Calculated properties

Calculations on orthorhombic GeS2 (germanium(IV) sulfide) [Ibam] with DFT-PBEsol yield a mean electron effective mass of 0.62 m_e. With DFT (LDA), we obtain for hexagonal Nb2Cr3N5 [P-6m2] (remark: doubtful: it includes the strain energy of another functional's geometry) a formation energy of -1.25 eV/atom. With DFT-r2SCAN, we obtain for tetragonal ThCuPO [P4/nmm] (ε_biax = +2% in the (110) plane) a volume of 16.1 Å³/atom. Calculations on rhombohedral YbOCl (ytterbium oxychloride) [R-3m] (-1% axial strain in the [11-20] direction) with rev-vdW-DF2 yield a volume of 18.1 Å³/atom. With DFT-PBEsol, we obtain for monoclinic Cu2GeSn3O6 [Cm] (remark: doubtful: it relaxed to a cell whose proportions differ from the given one's by over 8%) a formation energy of -1.07 eV/atom. Calculations on monoclinic SrCa2PbTe4 [P2/m] with SevenNet-l3i5 (machine-learned potential) yield a shear modulus (Hill average) of 17.52 GPa, a Young's modulus (Hill average) of 44.63 GPa, a Poisson's ratio (Hill average) of 0.274, a longitudinal speed of sound in a polycrystal of 3.280 km/s, a transverse speed of sound in a polycrystal of 1.831 km/s and an elastic Debye temperature of 185.2 K. With AM05, we obtain for cubic Co2CuSn [Fm-3m] a theoretical band gap of 0.00 eV. With vdW-DF2, we obtain for rhombohedral NaCdI3 [R-3] (ε_biax = +2% in the (0001) plane) a volume of 40.5 Å³/atom. With DFT-PBEsol, we obtain for Y4SnPTe2 [Imma] a bulk modulus of 69 GPa. With DFT-r2SCAN, we obtain for monoclinic Hf2TiS4Se2 [Cm] (ε_biax = +1% in the (001) plane) a theoretical band gap of 0.58 eV. With MACE-MPA-0 (machine-learned potential), we obtain for orthorhombic InB3P2Sb2 [Cmm2] (remark: doubtful: it relaxed to a cell whose proportions differ from the given one's by over 8%) a shear modulus (Hill average) of 18.36 GPa, a Young's modulus (Hill average) of 51.74 GPa, a Poisson's ratio (Hill average) of 0.409, a longitudinal speed of sound in a polycrystal of 4.786 km/s, a transverse speed of sound in a polycrystal of 1.878 km/s and an elastic Debye temperature of 241.6 K. Calculations on rhombohedral Gd2Rh3Al [R-3m] (2.5 GPa) with rVV10+U yield a net magnetic moment of 2.38 μB/atom. Calculations on triclinic C4H10N4O2 [P-1] (4 GPa) with rev-vdW-DF2 yield a theoretical band gap of 4.86 eV. With DFT-HSE06, we obtain for triclinic HfSiGe2O8 [P-1] (ordered, space group P-1, 67% unlike pairs) a theoretical band gap of 4.49 eV. Calculations on tetragonal Fe2WCSn [P4/mmm] with optB86b-vdW+SOC yield a net magnetic moment of 0.68 μB/atom. Calculations on cubic ScNi4In [F-43m] with PBEsol+U yield a density of states within about 0.2 eV of the Fermi level of 0.739 states/eV per atom.